Computed values

## cadmium indium selenide (space group I-42m, tetragonal), neutral V_{In} defect (site 2 of 2), 28-atom cell, from the pure elements
r²SCAN+rVV10 results
formation energy: 4.18 eV

## tellurium trioxide (space group C2/m, monoclinic), two-dimensional crystal, 1 layer
evGW0@r²SCAN results
calculated smallest direct gap: 7.291 eV

## L12 TiAl3 (space group Pm-3m)
r²SCAN results
volume: 15.5 Å³ per atom

## lanthanum polonide (space group Fm-3m, cubic)
HSEsol results
bulk modulus: 58 GPa

## Co3PdN (space group Pm-3m), In substituting for Pd, 1 in 8
AM05 results
density of states within about 0.4 eV of the Fermi level: 1.127 states/eV per atom
spin polarisation near the Fermi level: -64.77 %
net spin moment of the cell: 37.83 μB
largest spin moment on one atom: 1.539 μB

## K2RuBr6 (space group C2/m)
HSE results
largest spin moment on one atom: 1.610 μB

## Pd9Au2Ag (space group P4/mmm, tetragonal)
GGA-PBEsol results
lattice constant a: 3.916 Å
lattice constant c: 11.80 Å

## (101) K2MnCl4Br2 surface (space group I4/mmm, tetragonal), 11.3 Å film
r²SCAN results
surface energy: 0.09 J/m²

## (100) La3Al2Sn2 surface (space group Immm, orthorhombic), 8.8 Å film
HSE results
calculated band gap: 0.00 eV

## ordered Ba0.5Ca1.5Ge (space group Pmc2_1, orthorhombic)
rev-vdW-DF2 results
remark: doubtful: it includes the strain energy of another functional's geometry
formation energy: -0.63 eV per atom

## (101) Nb2MoGa2 surface (space group P4/mbm, tetragonal), 10.9 Å film
HISS results
work function: 3.96 eV

## (010) TiVO4 surface (space group Imm2, orthorhombic), 9.4 Å film
SOGGA results
largest spin moment on one atom: 1.086 μB

## Ca2Ta25C27 (space group I4/mmm), middle pair
r²SCAN results
shortest distance between the two Ca atoms: 4.545 Å

## (11-20) NiAs-type scandium monotelluride surface (space group P6_3/mmc, hexagonal), 10.1 Å film
r²SCAN+SOC results
density of states within about 0.2 eV of the Fermi level: 0.757 states/eV per atom

## Hf2TaS4Se2 (space group P3m1, trigonal)
r²SCAN results
density of states within about 0.4 eV of the Fermi level: 0.256 states/eV per atom

## RhSbS3 (space group P2_1/m, monoclinic), two-dimensional crystal, 1 layer
HISS results
ionization energy: 5.85 eV

## (11-20) UBi2O6 surface (space group P-3m1, trigonal), 5.8 Å film
HSE results
ionization energy: 6.13 eV

## Ti4Zn2Al3Ga3 (space group Cm)
HSE12s results
volume: 15.4 Å³ per atom

## Na2IrF6 (space group P-31m), neutral F vacancy, 27-atom cell
TM results
net spin moment of the cell: 2 μB
largest spin moment on one atom: 0.647 μB

## ordered Ga0.4Al0.6P (space group Cm, monoclinic), O_{P} defect (site 5 of 5), 1 in 15
GGA-PBEsol results
remark: doubtful: the moment doesn't fit the electron count, so bands are partly filled on this k-mesh
net spin moment of the cell: 0.875 μB
largest spin moment on one atom: 0.151 μB

## (110) HfV2O6 surface (space group C2/m, monoclinic), 6.5 Å film
HISS results
ionization energy: 7.65 eV

## TiMn2Sb (space group Fm-3m), (110) surface, 8.5 Å film
PET-OMat-S (machine-learned potential) results
surface energy: 1.54 J/m²

## CaAuGa (space group C2/m, monoclinic)
r²SCAN results
lattice constant a: 10.43 Å
lattice constant b: 4.571 Å
lattice constant c: 7.321 Å
density: 7.912 g/cm³
mean distance to the nearest neighbour: 2.752 Å
β of the conventional cell: 132.4 °

## (010) beta-UCdO4 surface, 7.1 Å film
GGA-PBEsol results
electron affinity: 4.84 eV